Calculated properties

## NbTa5C6 in Pmmm, -1.5% biaxial strain in the (001) plane
DFT-PBE results
density of states within about 0.4 eV of the Fermi energy: 0.304 states/eV per atom
ΔE vs. the undeformed cell: 11.33 meV per atom
average of the two in-plane principal stresses (tension taken as positive): -10.96 GPa

## Ta2WMo2 in C2/m, +1.5% biaxial strain in the (001) plane, other dimensions held
DFT (LDA) results
density of states within about 0.2 eV of the Fermi energy: 0.506 states/eV per atom

## Al2GaInO6 in R3
DFT (r2SCAN) results
me*: 0.32 m₀

## PtSe2 in P-3m1, on the lattice of PtS2
DFT-PBE results
density of states within about 0.2 eV of the Fermi energy: 0.274 states/eV per atom